Simulation summary

We ran SevenNet-0 (machine-learned potential) on a (10$\bar{1}$0)-oriented wurtzite GaP surface (film 13.3 angstroms in thickness) and found that its surface energy is 0.63 J/m². When GaP (F-43m) is measured, the surface energy is 2 J/m² (single crystal, (111) face, indentation bend fracture). When a (1 0 0)-oriented intermetallic TiAl surface (P4/nmm) (film 8.4 angstroms in thickness) is calculated with PET-OMat-S (machine-learned potential), the surface energy is 1.38 J/m². When a (0 0 1)-oriented intermetallic CuAuSn surface (I4/mmm) (film 13.0 angstroms in thickness) is calculated with LDA (remark: doubtful: it includes the strain energy of another functional's geometry), the surface energy is 0.93 J/m². We ran PET-OMat-S (machine-learned potential) on the (11-20) surface of Na3I2Br (P-6m2) (4.3 Å film) and found that its surface energy is 0.09 J/m². When a (0 1 0)-oriented C1 N2 Ta3 surface (Amm2) (film 13.8 angstroms in thickness) is calculated with PET-OMAD-S (machine-learned potential), the surface energy is 3.21 J/m². We ran PET-OMat-S (machine-learned potential) on a (1 1 1)-oriented Nb surface (film 9.4 angstroms in thickness) and found that its surface energy is 2.26 J/m². In the lab, Nb (Im-3m) shows a mean surface energy of 2.1 J/m² (high temperature, printed temperature unit doubtful). When a (0 0 1)-oriented intermetallic W$_3$Mo$_4$ surface (C2/m) (film 10.5 angstroms in thickness) is calculated with PET-MAD-S 1.6 (machine-learned potential), the surface energy is 3.36 J/m². We ran PBE on the (0001) surface of Li5Sn2 (R-3m) (13.2 Å film) and found that its surface energy is 0.73 J/m². When a (1 0 0)-oriented intermetallic Al$_2$Cu surface (C2/m) (film 20.1 angstroms in thickness) is calculated with EAM (force field), the surface energy is 1.27 J/m². We ran RPBE on the (10-10) surface of hcp Co (P63/mmc) (8.5 Å film) (remark: doubtful: it includes the strain energy of another functional's geometry) and found that its surface energy is 2.71 J/m². In experiments on Co (β (HCP), P63/mmc), the mean surface energy is 2.1 J/m². When the (010) surface of Ti2SiGe (C2/m) (3.6 Å film) is calculated with r²SCAN+SOC (remark: doubtful: it includes the strain energy of another functional's geometry), the surface energy is 1.68 J/m². We ran LDA on the (1 1 0) surface plane of tantalum telluride (TaTe$_4$) (P4/mcc) (film 13.8 angstroms in thickness) (remark: doubtful: it includes the strain energy of another functional's geometry) and found that its surface energy is 0.43 J/m². We ran r2SCAN on a (0 0 1)-oriented Ti surface (Fm$\bar{3}$m) (film 4.1 angstroms in thickness) (remark: doubtful: it includes the strain energy of another functional's geometry) and found that its surface energy is 1.55 J/m². Experimentally, Ti (phase not stated) has a mean surface energy of 1.69 J/m² (solid-vapor, at the melting point). We ran PBE on a (0 1 0)-oriented Al2 Ge1 O7 Si1 surface (Cm) (film 3.9 angstroms in thickness) (remark: doubtful: it includes the strain energy of another functional's geometry) and found that its surface energy is 2.18 J/m². When a (11$\bar{2}$0)-oriented C2 Si1 W1 surface (R3m) (film 9.3 angstroms in thickness) is calculated with PBE, the surface energy is 1.92 J/m². We ran rigid-ion Morse (force field) on the (0 0 1) surface plane of barium zinc oxide (Ba$_2$ZnO$_3$) (C2/c) (film 6.2 angstroms in thickness) and found that its surface energy is 0.92 J/m².